DFT results

ZrSPo in Pnma, orthorhombic, [100] axis strained uniaxially by +3% by vdW-DF2 → strain energy E_s 5.369 meV atom⁻¹, σ_uniaxial (tensile > 0) 1.855 GPa
Mg₂ZnO₃ in I4/mmm, tetragonal, +1% (100) biaxial strain by PBEsol → strain energy E_s 1.934 meV atom⁻¹, direction-averaged in-plane stress σ_ip (positive for tension) 3.510 GPa